DFT results

GGA-PBEsol predicts that Na4Ta3NbSe6Te2 [Cm] has a volume of 21.0 Å³/atom. HSE gives the Pd3In(0001) surface [P6_3/mmc] (9.1 Å thick layer) a calculated band gap of 0.00 eV. r²SCAN gives Cd substituting for In in Ir5InAl4 [P4/mmm] (1 in 4) a density of states within about 0.4 eV of the Fermi level of 0.213 states/eV per atom. OFR2 gives substitutional Zr on the Hf site (Zr_Hf) (site 1 of 2) in Hf4C2AsTe [P-6m2] (1 out of 16) a density of states within about 0.4 eV of the Fermi level of 0.318 states/eV per atom. rev-vdW-DF2 predicts that PdSeO3 [P2_1/m] has a formation energy of -0.72 eV/atom. r²SCAN gives cubic SrTiO3 [Pm-3m] a bulk modulus of 191 GPa. Experimentally, it has a bulk modulus of 174 GPa (cubic perovskite, adiabatic). GGA-PBEsol gives CeTeCl [P4/nmm] a lattice constant a of 4.399 Å, a lattice constant c of 8.133 Å, a density of 6.396 g/cm³, a mean distance to the nearest neighbour of 3.037 Å and a mean distance from Te to its 13 nearest neighbours of 3.563 Å. HSE gives the Li2BaMg2Si2(10-10) surface [R-3m] (5.2 Å thick layer) a calculated band gap of 0.00 eV. HISS gives the V4W3Cr(110) surface [P4/mmm] (4.3 Å thick layer) (remark: doubtful: it includes the strain energy of another functional's geometry) a surface energy of 3.50 J/m2. AM05 predicts that NiAl2O4 [Fd-3m] (remark: doubtful: it includes the strain energy of another functional's geometry) has a formation energy of -2.26 eV/atom. Experiment gives it a formation enthalpy of -459.25 kcal/mol (298 K). AM05 predicts that Pb substituting for Ti in NiAs-type TiSe [P63/mmc] (1 in 18) (remark: doubtful: it includes the strain energy of another functional's geometry) has a substitution energy of 4.34 eV. r²SCAN gives neutral H at an interstitial site (H_i) in α-Mn2O3 [Ia-3] (supercell size: 40 atoms) a largest shift of a host atom of 0.111 Å. HSE predicts that an ultrathin sheet of SrThBr6 has a lattice constant a of 4.375 Å, a lattice constant b of 9.299 Å and a height between the outermost atoms of 9.701 Å. HSE gives a neutral As vacancy (site 2 of 4) in Ga7P3As4 [R3m] (42-atom cell, from the pure elements) (remark: doubtful: it includes the strain energy of another functional's geometry) a formation energy of 3.73 eV. r²SCAN predicts that a neutral Ca self-interstitial (Ca_i) in Ca4RhAg3 [R-3m] (32-atom host supercell, chemical potentials taken from the elemental phases) (remark: doubtful) has a formation energy of 2.38 eV. GGA-PBEsol predicts that OsInO4 [P2_1/c] (remark: doubtful) has a formation energy of -1.25 eV/atom. GGA-PBEsol predicts that Sn2CdPb2SeTe4 [Amm2] has a volume of 30.4 Å³/atom. HSE predicts that the (100) surface of Pb3Sn2S3Se2 [I4mm] (8.4 Å film) has a mean distance to the nearest neighbour of 2.717 Å, a distance between the film's outermost nuclei of 7.667 Å and a shortest distance between two atoms of 2.598 Å. r²SCAN gives the CdAs2(110) surface [Pna2_1] (9.9 Å thick layer) an electron affinity of 3.52 eV. HISS predicts that RhPd4Zn5 [P4/mmm] has a calculated band gap of 0.00 eV. DFT-LDA gives substitutional Re on the Pd site (Re_Pd) in PdSe2 [Pa-3] (1 out of 8) a density of states within about 0.4 eV of the Fermi level of 0.554 states/eV per atom. GGA-PBEsol gives a neutral Ru-on-Ga antisite (Ru_Ga) (5-fold site) in LaRuNiGa2 [P4/nmm] (30-atom host supercell, chemical potentials taken from the elemental phases) a formation energy of 1.56 eV. r2SCAN+rVV10 predicts that the HfRuPdGa(100) surface [I-4m2] (10.5 Å thick layer) has a calculated band gap of 0.00 eV. r2SCAN+D3(BJ) predicts that an ultrathin sheet of Bi2Sb4Se4Te5 [Cm] (1-layer) has a formation energy of -0.17 eV/atom.